* α-cristobalite SiO2(101) with 4.9 single silanols per nm², reaction O-Zr(NEtMe)3* + N2H4 → O-Zr(NEtMe)2(NHNH2)* + HNEtMe (co-reactant's ligand exchange; following O-H* + Zr(NEtMe)4 → O-Zr(NEtMe)3* + HNEtMe; the grafted Zr is bonded to one O and one OH of the surface), 1.63 nm² cell: rev-vdW-DF2//r2SCAN+rVV10 (remark: r2SCAN+rVV10 missed its lab check on barriers; a barrierless path may exist; a higher saddle may lie on the way; a lower path may exist; other bonds change too) backward activation energy from the adsorbed product complex 1.18 eV